tetragonal indium bismuthide(100) surface [P4/nmm, #129], thickness t = 7.3 Å by PBE (remark: doubtful) → density of states within about 0.2 eV of the Fermi level 0.483 states/eV per atom
VN [P63/mmc] by PBEsol → density of states within about 0.2 eV of the Fermi level 0.499 states/eV per atom, mean Fermi velocity 2.695 10⁵ m/s